Simulation summary

Crystal, Symmetry, System, Method, Remark, Result
sapphire (aluminium oxide), -, "Ge on the Al site complexed with an O vacancy defect, net spin 0 μB at charge -1 and 1 μB at charge -2", HISS, such values missed their lab check, "vertical defect-to-conduction-band transition energy, initial charge -2 3.84 eV; vertical emission energy for radiative capture of a hole by the defect in charge state -2 5.61 eV"
cubic yttrium(III) oxide, -, "Fe on the Y site, on the Y site with 6 O neighbours at a mean 2.28 Å, net spin 4 μB at charge -1 and 3 μB at charge -2, in a metastable form at charge -1", DFT-HSE06, such energies were too low in their lab check, "vertical defect-to-conduction-band transition energy, initial charge -2 1.81 eV"
4H-SiC, P63mc, "Cl on C's site next to interstitial H, on the hexagonal site of C, net spin 0 μB at charge 0 and 1 μB at charge -1", DFT-r2SCAN, a lower electronic state was found; depends on the cell's size; such energies were too low in their lab check, "vertical defect-to-conduction-band transition energy, initial charge -1 0.62 eV; vertical emission energy for radiative capture of a hole by the defect in charge state -1 1.99 eV"
monoclinic hafnium dioxide, P2₁/c, "C on the O site complexed with Sn on the Hf site, on the O site with 3 Hf neighbours at a mean 2.08 Å, net spin 1 μB at charge +1 and 2 μB at charge 0", DFT-HSE06, one charge is never the lowest (negative U); the spin is unsure; such energies were too low in their lab check, "vertical defect-to-conduction-band transition energy, initial charge 0 5.10 eV"
ordered Hf₀.₅Zr₀.₅O₂, Pc, "Sc on the Hf site, net spin 1 μB at charge 0 and 0 μB at charge -1", DD-r2SCAN, the same atoms are lower as another defect; the host also self-traps holes; such values missed their lab check, vertical photoionisation energy for hole release from charge state 0 2.50 eV
alpha-quartz silicon dioxide, P3₂21, "Zr on the Si site complexed with Li in an interstitial position, net spin 1 μB at charge 0 and 0 μB at charge -1", DD-r2SCAN, a lower electronic state was found; such values missed their lab check, "vertical defect-to-conduction-band transition energy, initial charge -1 6.21 eV; vertical emission energy for radiative capture of a hole by the defect in charge state -1 4.37 eV"
monoclinic ZrO2, P21/c, "Cl on O's site, on the O site with 3 Zr neighbours at a mean 2.09 Å, net spin 1 μB at charge 0 and 0 μB at charge -1", HISS, a lower electronic state was found; such values missed their lab check, "vertical defect-to-conduction-band transition energy, initial charge -1 0.88 eV"